Computed values

Compound	Symmetry	Theory	Remark	Energy of mixing ΔE_mix (reference states: GaGeTe and GaGeS, both in space group R3̄m) [meV per atom]
Ga₂Ge₂TeS	P2/m, No. 10	r2SCAN0	doubtful: it includes the strain energy of another functional's geometry	-2.712